wurtzite-derived Mg2SbN3 (Cmc21) by r²SCAN+rVV10 → modulus of rigidity (G) 64 GPa, modulus of elasticity 164 GPa